Simulation summary

Calculations on Cl at the 52.2° Σ75 (3 $\bar{4}$ 0)/(2 $\bar{1}$1 10) asymmetric GB in bcc Mo (lowest-energy structure located, 5.37 solutes per nm²) with RPBE (remark: not checked against measurements; the solute changed the boundary's structure; a lower structure may exist) yield an E$_{seg}$ relative to the most stable site in bulk Mo, averaged per solute atom (negative if bound) of -3.51 eV.